Simulation summary

compound; system; theory; remark; mean Cl-Mg ICOHP (added Cl bonded to 2 Mg) [eV]; mean Cl-Mg bond order ICOBI (added Cl bonded to 2 Mg)
pristine MgO(100) after adsorption of 2.8 HCl/nm²; cell area 1.41 nm²; r2SCAN+rVV10; "a rebuilt layer, which a real surface needn't reach; from a provisional projection"; -1.40; 0.18